Computed values

- CuY2Mg2 (space group Ibam): SevenNet-0 (machine-learned potential) ΔE_f -0.11 eV atom⁻¹
- Cu3La3Mg3As5P (space group P31m): vdW-DF2 CBM effective mass 0.53 m_0
- Sc6Ag5Cu (space group Immm), neutral Ag-on-Sc antisite (next to 7 Ag, 1 Cu and 6 Sc), 24-atom cell: HSE12s DOS near E_F (about ±0.4 eV) 0.567 states/eV per atom
- Pd2BaPAs (space group I4/mmm): mBEEF DOS near E_F (about ±0.4 eV) 0.369 states/eV per atom